Computed values

1. RbSnF3 (R3m): r2SCAN+rVV10 D_calc 4.21 g cm⁻³, energy above the lowest-energy combination of other phases 97 meV/atom, energy of cohesion 4.04 eV atom⁻¹